We ran DFT-HSE06 on Ba3NbAs3O (space group Pnma) and found that its calculated direct gap E_g^dir is 1.65 eV.
We ran DFT-HSE06 on KICl (space group I4/mmm) and found that its calculated direct gap E_g^dir is 2.71 eV.